First-principles data

## KSrPSe4 [P21/m]
r2SCAN+rVV10 results
average Bader charge of K: 0.84 e
average Bader charge of Sr: 1.53 e
average Bader charge of P: 0.55 e
average Bader charge of Se: -0.73 e

## TbReB4 [Pbam]
r2SCAN results
remark: metallic, and in good metals electrons carry most of the heat
B/G ratio: 1.17
speed of longitudinal sound waves: 7.05 km/s
sound velocity v_T (shear mode): 4.46 km/s
average sound velocity: 4.90 km/s
T_Debye: 669 K
theoretical minimum κ_L: 1.9 W/(m·K)

## ScCu3Ga2 [P63/mmc]
r2SCAN results
plasma frequency: 4.84 eV
√⟨v_F²⟩: 6.56 ×10⁵ m/s
bulk resistivity × electron mean free path: 14.4 ×10⁻¹⁶ Ω m²
plasma frequency along the direction where it is lowest: 2.89 eV
maximum plasma energy ħω_p: 5.57 eV
figure of merit ρλ along the optimal transport axis: 10.9 ×10⁻¹⁶ Ω m²

## ordered TiTa0.5Nb2.5 [I4/mmm]
r2SCAN results
calculated E_g^SOC: 0.00 eV

## V4Rh5As5 [I-4]
r2SCAN shifted to the HSE06 gap results
n(E ⊥ c) at 589 nm: 5.98
refractive index n_c at 589 nm: 6.41

## Mg2RhAl6 [P-3m1]
r2SCAN results
mean Bader atomic volume of magnesium: 6.7 Å3
mean Bader atomic volume of rhodium: 39.2 Å3
mean Bader atomic volume of aluminum: 17.4 Å3

## K2AgU2Se6 [C2/m]
r2SCAN+rVV10 results
distance to the convex hull: 50 meV per atom
atomisation energy per atom: 4.32 eV per atom
crystallographic density D_x: 5.63 g/cm3
heat of formation with spin-orbit effects included: -1.315 eV per atom

## NdMgCu4 [F-43m]
r2SCAN results
occupation n_5d per Nd atom: 3.0
band center ε_5d − E_F of occupied Nd states: -2.57 eV
occupation n_3d per Cu atom: 9.8
band center ε_3d − E_F of occupied Cu states: -3.12 eV